Formula, Symmetry, Functional, Formation energy [eV/atom]
Ba8ZrTi7O24, I4mm, HSE, -3.25
Hf4Zr3N8, C2/m, r²SCAN, -1.91
tetragonal Ag₄In, I4/m, r²SCAN, -0.04
YLF (yttrium lithium fluoride), -, HSE, -3.94
ZrNF, R-3m, r²SCAN, -2.80
monoclinic CuTaO₃, C2/m, GGA-PBEsol, -2.10
rhombohedral Ba₃Bi₂O₈, R3̄m, r²SCAN, -1.92
tetragonal CdZnTe₂, I4̄2d, r²SCAN+rVV10, -0.52
Sr8Ca15TiSb16, Cm, HSEsol, -1.14
tetragonal CaBeS₂, I4̄2d, HSE, -1.57
tetragonal LaRh₂Zn₄, P4₂/mnm, r²SCAN, -0.54
AlTi15O32, P-4m2, r²SCANh, -3.29